First-principles data

According to DFT-r2SCAN, ScZr2 (space group C2/m) has an imaginary part of the interband dielectric function at 0.5 eV of 71, an imaginary part of the interband dielectric function at 0.75 eV of 58, an imaginary part of the interband dielectric function at 1 eV of 39, an imaginary part of the interband dielectric function at 1.25 eV of 29, an imaginary part of the interband dielectric function at 1.5 eV of 27 and an imaginary part of the interband dielectric function at 2 eV of 28.
At the DFT-r2SCAN level, Zr9Mo4Ru (space group P63/mmc, #194) shows an imaginary part of the interband dielectric function at 3 eV of 19 and an imaginary part of the interband dielectric function at 5 eV of 10.
At the DFT-r2SCAN level, La2Au3ZnGa4 (space group P-4m2, #115) shows an imaginary part of the interband dielectric function at 3 eV of 10 and an imaginary part of the interband dielectric function at 5 eV of 7.4.
According to DFT-r2SCAN, Ca2Pd3Sn2 (space group R3m, #160) has an imaginary part of the interband dielectric function at 3 eV of 7.2 and an imaginary part of the interband dielectric function at 5 eV of 6.9.
At the DFT-r2SCAN level, Ba2MgSn6 (space group P-3m1, #164) shows an imaginary part of the interband dielectric function at 3 eV of 16 and an imaginary part of the interband dielectric function at 5 eV of 4.7.
At the DFT-r2SCAN level, Ba2Ga3Si (space group P-6m2, #187) shows an imaginary part of the interband dielectric function at 0.5 eV of 21, an imaginary part of the interband dielectric function at 0.75 eV of 16, an imaginary part of the interband dielectric function at 1 eV of 14, an imaginary part of the interband dielectric function at 1.25 eV of 14, an imaginary part of the interband dielectric function at 1.5 eV of 11 and an imaginary part of the interband dielectric function at 2 eV of 8.1.
According to DFT-r2SCAN, Ca2AlGe2 (space group P4/mbm, #127) has an imaginary part of the interband dielectric function at 3 eV of 19 and an imaginary part of the interband dielectric function at 5 eV of 5.3.
According to DFT-r2SCAN, Sc5Pd2 (space group Cccm, #66) has an imaginary part of the interband dielectric function at 0.5 eV of 42, an imaginary part of the interband dielectric function at 0.75 eV of 31, an imaginary part of the interband dielectric function at 1 eV of 29, an imaginary part of the interband dielectric function at 1.25 eV of 31, an imaginary part of the interband dielectric function at 1.5 eV of 32 and an imaginary part of the interband dielectric function at 2 eV of 17.
According to r2SCAN+rVV10, AgGa2Te4 (space group P-42m) has an imaginary part of the interband dielectric function at 0.5 eV of 5.5, an imaginary part of the interband dielectric function at 0.75 eV of 2.8, an imaginary part of the interband dielectric function at 1 eV of 1.9, an imaginary part of the interband dielectric function at 1.25 eV of 2.6, an imaginary part of the interband dielectric function at 1.5 eV of 2.4 and an imaginary part of the interband dielectric function at 2 eV of 2.6.
At the DFT-r2SCAN level, Sr2Rh12Si7 (space group P-6, #174) shows an imaginary part of the interband dielectric function at 0.5 eV of 77, an imaginary part of the interband dielectric function at 0.75 eV of 49, an imaginary part of the interband dielectric function at 1 eV of 41, an imaginary part of the interband dielectric function at 1.25 eV of 37, an imaginary part of the interband dielectric function at 1.5 eV of 28 and an imaginary part of the interband dielectric function at 2 eV of 21.
At the DFT-r2SCAN level, Hf3N2 (space group P-3m1) shows an imaginary part of the interband dielectric function at 3 eV of 9.6 and an imaginary part of the interband dielectric function at 5 eV of 4.8.
At the DFT-r2SCAN level, Sr4CuAgN2 (space group Amm2, #38) shows an imaginary part of the interband dielectric function at 0.5 eV of 3.1, an imaginary part of the interband dielectric function at 0.75 eV of 1.3, an imaginary part of the interband dielectric function at 1 eV of 4.9, an imaginary part of the interband dielectric function at 1.25 eV of 18, an imaginary part of the interband dielectric function at 1.5 eV of 16 and an imaginary part of the interband dielectric function at 2 eV of 13.
At the r2SCAN+rVV10 level, palladium diselenide (PdSe2) (space group Cmce, #64) shows an imaginary part of the interband dielectric function at 3 eV of 11 and an imaginary part of the interband dielectric function at 5 eV of 3.2.
At the DFT-r2SCAN level, La2FeRu3 (space group R-3m) shows an imaginary part of the interband dielectric function at 0.5 eV of 96, an imaginary part of the interband dielectric function at 0.75 eV of 74, an imaginary part of the interband dielectric function at 1 eV of 61, an imaginary part of the interband dielectric function at 1.25 eV of 47, an imaginary part of the interband dielectric function at 1.5 eV of 38 and an imaginary part of the interband dielectric function at 2 eV of 25.
According to DFT-r2SCAN, Y2Au3Zn6 (space group P-62m) has an imaginary part of the interband dielectric function at 0.5 eV of 111, an imaginary part of the interband dielectric function at 0.75 eV of 71, an imaginary part of the interband dielectric function at 1 eV of 52, an imaginary part of the interband dielectric function at 1.25 eV of 37, an imaginary part of the interband dielectric function at 1.5 eV of 31 and an imaginary part of the interband dielectric function at 2 eV of 16.
At the DFT-r2SCAN level, Y2Ni3IrSi4 (space group P-4m2) shows an imaginary part of the interband dielectric function at 3 eV of 12 and an imaginary part of the interband dielectric function at 5 eV of 8.1.
According to DFT-r2SCAN, Ca2Ag3Al2 (space group C2/m) has an imaginary part of the interband dielectric function at 3 eV of 5.7 and an imaginary part of the interband dielectric function at 5 eV of 4.5.
According to DFT-r2SCAN, Ti2Ge (space group P63/mmc) has an imaginary part of the interband dielectric function at 0.5 eV of 86, an imaginary part of the interband dielectric function at 0.75 eV of 64, an imaginary part of the interband dielectric function at 1 eV of 44, an imaginary part of the interband dielectric function at 1.25 eV of 33, an imaginary part of the interband dielectric function at 1.5 eV of 29 and an imaginary part of the interband dielectric function at 2 eV of 19.
According to r2SCAN+rVV10, SrSeBr (space group Cmce) has an imaginary part of the interband dielectric function at 3 eV of 0.13 and an imaginary part of the interband dielectric function at 5 eV of 1.5.
According to DFT-r2SCAN, CoNiZn2 (space group P4/mmm, #123) has an imaginary part of the interband dielectric function at 0.5 eV of 32, an imaginary part of the interband dielectric function at 0.75 eV of 28, an imaginary part of the interband dielectric function at 1 eV of 25, an imaginary part of the interband dielectric function at 1.25 eV of 21, an imaginary part of the interband dielectric function at 1.5 eV of 19 and an imaginary part of the interband dielectric function at 2 eV of 18.
At the DFT-r2SCAN level, Pt6Cu5In (space group P2/m, #10) shows an imaginary part of the interband dielectric function at 3 eV of 13 and an imaginary part of the interband dielectric function at 5 eV of 5.3.
According to DFT-r2SCAN, Nb3V3Sb2 (space group Pmm2, #25) has an imaginary part of the interband dielectric function at 3 eV of 19 and an imaginary part of the interband dielectric function at 5 eV of 8.3.
According to DFT-r2SCAN, YIr4In (space group F-43m, #216) has an imaginary part of the interband dielectric function at 0.5 eV of 121, an imaginary part of the interband dielectric function at 0.75 eV of 71, an imaginary part of the interband dielectric function at 1 eV of 46, an imaginary part of the interband dielectric function at 1.25 eV of 41, an imaginary part of the interband dielectric function at 1.5 eV of 25 and an imaginary part of the interband dielectric function at 2 eV of 49.
At the DFT-r2SCAN level, Sr6AgZn5 (space group Cmmm, #65) shows an imaginary part of the interband dielectric function at 3 eV of 4.8 and an imaginary part of the interband dielectric function at 5 eV of 4.6.